DFT results

atomic oxygen on the Pd–Pd–Pt(111) surface
functional: r2SCAN (VASP, free layers: 2, k points: 24, layers: 4)
O chemisorption energy at 1/4 ML: -1.47 eV

oxygen adsorbed on a single atomic layer of rhenium over osmium on ruthenium (0001) subjected to +0.6% strain
functional: the mean of r2SCAN and BEEF-vdW
O chemisorption energy at 1/4 ML: -3.41 eV
oxygen adsorption energy for the coverage step from 1/4 to 1/2 ML: -3.29 eV
O adsorption energy (θ = 1/2 → 1 ML): -2.99 eV
adsorbate-induced work function change at 1/4 ML: 0.01 eV
O–surface stretching frequency at 1/4 ML: 547 1/cm
energy of interchanging the first and second layers of the O-covered surface: 0.28 eV/atom

chemisorbed O on 1 ML Ru/Ir(111) strained by +4%
functional: r2SCAN (VASP, free layers: 2, k points: 12, layers: 4)
O chemisorption energy at 1/4 ML: -3.35 eV
oxygen adsorption energy for the coverage step from 1/4 to 1/2 ML: -2.63 eV

oxygen adsorbed on a single atomic layer of cobalt over iridium on platinum (111) subjected to -5% strain
functional: the mean of r2SCAN and BEEF-vdW
O chemisorption energy at 1/4 ML: -2.57 eV
oxygen adsorption energy for the coverage step from 1/4 to 1/2 ML: -2.23 eV
O adsorption energy (θ = 1/2 → 1 ML): -1.47 eV
energy of interchanging the first and second layers of the O-covered surface: 0.23 eV/atom

oxygen on Y(0001) at +3% strain
functional: the mean of r2SCAN and BEEF-vdW
remark: the structure didn't stay intact
O chemisorption energy at 1/4 ML: -6.50 eV
oxygen adsorption energy for the coverage step from 1/4 to 1/2 ML: -6.42 eV
energy of interchanging the first and second layers of the O-covered surface: 0.00 eV/atom

chemisorbed O on 1 ML Ir/Rh(111) strained by +2%
functional: the mean of r2SCAN and BEEF-vdW
O chemisorption energy at 1/4 ML: -1.73 eV
adsorbate-induced work function change at 1/4 ML: 0.16 eV
energy of interchanging the first and second layers of the O-covered surface: -0.24 eV/atom

O* on +2%-strained Al_ML/Ag/Al(111)
functional: r2SCAN (VASP, free layers: 3, k points: 12, layers: 7)
O chemisorption energy at 1/4 ML: -4.57 eV
oxygen adsorption energy for the coverage step from 1/4 to 1/2 ML: -4.97 eV

O* on +7.5%-strained Tc_ML/W/Tc(0001)
functional: BEEF-vdW (VASP, free layers: 4, k points: 12, layers: 6, spin orbit: False)
O chemisorption energy at 1/4 ML: -3.72 eV
O–surface stretching frequency at 1/4 ML: 435 1/cm

O adsorbed on monolayer Tc on Rh/Re(0001)
functional: HSE06 (our DFT code)
O chemisorption energy at 1/4 ML: -3.74 eV
adsorbate-induced work function change at 1/4 ML: -0.19 eV

chemisorbed O on 1 ML Co/Tc(0001)
functional: the mean of r2SCAN and BEEF-vdW
O chemisorption energy at 1/4 ML: -2.66 eV
O–surface stretching frequency at 1/4 ML: 406 1/cm
energy of interchanging the first and second layers of the O-covered surface: -0.15 eV/atom

oxygen on a monolayer of Cu on Ir(111)
functional: r2SCAN (our DFT code)
O chemisorption energy at 1/4 ML: -2.28 eV
oxygen adsorption energy for the coverage step from 1/4 to 1/2 ML: -1.21 eV
O adsorption energy (θ = 1/2 → 1 ML): 0.16 eV
adsorbate-induced work function change at 1/4 ML: 0.86 eV
O–surface stretching frequency at 1/4 ML: 427 1/cm

chemisorbed O on 1 ML Al/W(110)
functional: HSE06 (our DFT code)
O chemisorption energy at 1/4 ML: -4.86 eV
oxygen adsorption energy for the coverage step from 1/4 to 1/2 ML: -3.84 eV
adsorbate-induced work function change at 1/4 ML: 0.12 eV